Q: What does r2SCAN+rVV10 give for CrMg<sub>2</sub>Sr<sub>2</sub>H<sub>8</sub> in R-3m?
A: The volume is 12.7 Å3/atom.